Simulation summary

copper zinc aluminum telluride (CuZn2AlTe4) in I-42m was studied in Boltzmann equation in r2SCAN, where its ratio of coherence conductivity κc to total lattice thermal conductivity κL at room temperature (BTE with the r2SCAN functional) equals 0.90 %, its highest-to-lowest directional ratio of lattice thermal conductivity κl at room temperature obtained by solving the BTE with r2SCAN force constants equals 1.01, its lowest principal lattice thermal conductivity at room temperature from the phonon Boltzmann equation with r2SCAN force constants equals 11.22 W/mK, its mean relative phonon linewidth at room temperature (r2SCAN) equals 1.0 % and its κl,avg (300 K, phonon BTE, r2SCAN) equals 11.30 W/mK.
Within r2SCAN meta-GGA, zirconium thallium carbide (Zr4TlC3) in R-3m is found to have a bulk modulus of 159 GPa.